{"compound": "GePd₂S₆Si", "space_group": "#8", "method": "rVV10", "bulk modulus [GPa]": 30}
{"compound": "Cr₂Sb₂Sr", "space_group": "#164", "method": "HSE12s", "bulk modulus [GPa]": 45}
{"compound": "ZrCdNAs", "space_group": "R-3m", "method": "PET-OMat-S (machine-learned potential)", "bulk modulus [GPa]": 85}
{"compound": "PtRu₅", "space_group": "#189", "method": "PET-MAD-S 1.6 (machine-learned potential)", "bulk modulus [GPa]": 272}
{"compound": "BaCaF₈Sn", "space_group": "#8", "method": "PET-MAD-S 1.6 (machine-learned potential)", "bulk modulus [GPa]": 55}
{"compound": "GaNaSeTe", "space_group": "#24", "method": "SevenNet-0 (machine-learned potential)", "bulk modulus [GPa]": 19}
{"compound": "InGa2PBi2", "space_group": "I-4m2", "method": "GGA-PBEsol", "bulk modulus [GPa]": 48}
{"compound": "BCaIr", "space_group": "#187", "method": "N12", "bulk modulus [GPa]": 121}